Computed values

MoBiO4 in Cmcm, (1 0 2) slab, terminated by O (out of MoBiO4), with BiMoO3 (out of MoBiO4) and MoBiO4 beneath by r2SCAN → WF 4.73 eV